| Crystal | Symmetry | Functional | Total magnetic moment per atom [Bohr magnetons per atom] |
|---|---|---|---|
| InZn2AgS4 | I-4, #82 | HSE06 | 0.00 |
| InSeCl | P21/c, #14 | HSE06+D3 | 0.00 |